Calculated properties

Formula	Space group	Method	Result
Sr-Ca-Ga compound SrCa2Ga3	Cmmm, no. 65	DFT-r2SCAN	elastic constant (C11) 81.5 GPa; elastic constant (C12) 5.0 GPa; elastic constant (C13) 28.7 GPa; elastic constant (C22) 83.0 GPa; elastic constant (C23) 28.7 GPa; elastic constant (C33) 56.8 GPa
MnCu6Zn2	C2/m	DFT-r2SCAN	elastic constant (C46) -2.6 GPa